{"formula": "tetragonal ZnS", "sg": "P4_2/mnm", "xc": "HSE06 hybrid DFT", "magnetization M [Bohr magnetons per atom]": 0.00}